DFT results

crystal  space group  system  method  d(In–As) of the most stretched bond at compressive strain ε_c = 0% [Å]  d(In–As) of the most stretched bond at compressive strain ε_c = 0.8% [Å]  d(In–As) of the most stretched bond at compressive strain ε_c = 2% [Å]  d(In–As) of the most stretched bond at compressive strain ε_c = 4% [Å]  d(In–As) of the most stretched bond at compressive strain ε_c = 6% [Å]  d(In–As) of the most stretched bond at compressive strain ε_c = 8% [Å]
InAs  F-43m  in compression along [111], other stresses relaxed  r2SCAN  2.646  2.644  2.641  2.638  2.635  2.634